With PET-OMat-S (machine-learned potential), we obtain for ordered CdSe₀.₄Te₀.₆ (I4̄m2, no. 119) (pressure: 1 GPa) a volume of 32.8 Å³ per atom. With PET-OMat-S (machine-learned potential), we obtain for Zr₅CN₄ (C2/m, no. 12) (biaxially strained by +1.6% in the (100) plane) a volume of 12.6 Å³ per atom. With SCAN, we obtain for MgZnHfSnO6 (R3) a volume of 11.2 Å³ per atom. Calculations on ordered Mg₀.₅Cd₀.₅Sn₀.₅Ge₀.₅O₃ (R3, no. 146) (+1% [11̄00] uniaxial strain) with PET-MAD-S 1.6 (machine-learned potential) yield a volume of 11.0 Å³ per atom. With MACE-MPA-0 (machine-learned potential), we obtain for TiSiO4 (P2) (+3% biaxial strain in the (100) plane) a volume of 16.9 Å³ per atom. Calculations on Nb₂MoReS₈ (Pmm2, no. 25) (-0.8% [100] uniaxial strain) with PBE+D3(BJ) yield a volume of 17.6 Å³ per atom. With MACE-MPA-0 (machine-learned potential), we obtain for Au₂Ni₃Sb₂ (Cm, no. 8) a volume of 17.2 Å³ per atom. Calculations on Ti₂AuCuSi₄ (P4̄m2, no. 115) with PET-MAD-S 1.6 (machine-learned potential) yield a volume of 14.4 Å³ per atom.